Calculated properties

Cs3RhTl2Pb2 (P4/mmm); r2SCAN; ρ_calc: 5.69 g/cm3; formation energy with respect to competing phases: 57 meV atom⁻¹; cohesion energy: 2.37 eV atom⁻¹; electronic density of states at the Fermi level N(EF): 0.30 per eV per atom
15R-SiC; PBE; ρ_calc: 3.09 g/cm3; formation energy with respect to competing phases: 141 meV atom⁻¹; cohesion energy: 6.27 eV atom⁻¹; vs experimental value: density = 3.21 g/cm³ (15R); SiC (zincblende, F-43m): cohesive energy = 6.15 eV per atom
CsZrF5 (P4/mmm); r2SCAN; ρ_calc: 3.46 g/cm3; cohesion energy: 5.32 eV atom⁻¹
Re2NiIr3 (P-62m); r2SCAN; ρ_calc: 20.34 g/cm3; cohesion energy: 6.99 eV atom⁻¹; electronic density of states at the Fermi level N(EF): 0.86 per eV per atom